DFT results

Q: What does GGA-PBEsol give for the Zr-Ga-Al compound ZrGa2Al3 in C2/c?
A: The bulk modulus B0 is 96 GPa.

Q: What does SevenNet-0 (machine-learned potential) give for the Co-Cu compound Co3Cu in Pmmn?
A: The bulk modulus B0 is 167 GPa.

Task: estimate the SevenNet-0 (machine-learned potential) result for Cs2 Ge1 Se1 Te1 in P21/m.
Answer: bulk modulus B0 8 GPa

Q: What does SevenNet-l3i5 (machine-learned potential) give for Ti6AlGaC in F-43m?
A: The bulk modulus B0 is 119 GPa.